First-principles data

Al1 As2 Ga2 In1 N2 [Pm] by PET-OMat-S (machine-learned potential) => formation energy per atom -0.27 eV atom⁻¹
Se1 Te3 Zn4 [Cmmm] by WC => formation energy per atom -0.19 eV atom⁻¹
Br3 P1 Sr3 [Pm-3m] by PET-MAD-S 1.6 (machine-learned potential) => formation energy per atom -2.19 eV atom⁻¹
Al1 B1 In1 P3 [Cm] by MS-B86bl (remark: doubtful: it includes the strain energy of another functional's geometry) => formation energy per atom -0.26 eV atom⁻¹